Computed values

r²SCAN predicts that Sc₄ZrIn in Pmmm has a Sc–Sc nearest-neighbor distance of 3.13 Å, a closest Sc–In contact distance of 3.18 Å and a closest Sc–Zr contact distance of 3.18 Å.